PET-OMAD-S (machine-learned potential) predicts that tetragonal Pt4Ag5 in I4/mmm has a lowest optical phonon at the zone centre (negative if imaginary) of 93.54 cm⁻¹.
PET-OMAD-S (machine-learned potential) predicts that NaLiTe in P4/nmm has a lowest optical phonon at the zone centre (negative if imaginary) of 68.56 cm⁻¹.
PBEsol gives hexagonal Hf2GaC in P63/mmc a lowest optical phonon at the zone centre (negative if imaginary) of 52.69 cm⁻¹.
rVV10 predicts that Ca3IrAl3Si2 in P-62m has a lowest optical phonon at the zone centre (negative if imaginary) of 107.6 cm⁻¹.
PET-OMat-S (machine-learned potential) gives tetragonal FePd2Au in P4/mmm a lowest optical phonon at the zone centre (negative if imaginary) of 76.73 cm⁻¹.
PBEsol predicts that SrYGa4 in I-4m2 has a lowest optical phonon at the zone centre (negative if imaginary) of 55.34 cm⁻¹.
MACE-MPA-0 (machine-learned potential) gives Co7Pt6 in R-3m a lowest optical phonon at the zone centre (negative if imaginary) of 44.02 cm⁻¹.
PBEsol predicts that tetragonal WPt8 in I4/mmm has a lowest optical phonon at the zone centre (negative if imaginary) of 85.71 cm⁻¹.
PBEsol gives tetragonal Sc3AgIn2 in P4/mmm a lowest optical phonon at the zone centre (negative if imaginary) of 77.65 cm⁻¹.
PET-OMAD-S+D3(BJ) (machine-learned potential) gives monoclinic Ga4TeS3 in Cm a lowest optical phonon at the zone centre (negative if imaginary) of 40.37 cm⁻¹.
MACE-MPA-0 (machine-learned potential) predicts that rhombohedral NiAgAl3 in R3m has a lowest optical phonon at the zone centre (negative if imaginary) of 67.94 cm⁻¹.
PET-MAD-S 1.6 (machine-learned potential) gives monoclinic Rh3Pt7 in C2/m a lowest optical phonon at the zone centre (negative if imaginary) of 67.20 cm⁻¹.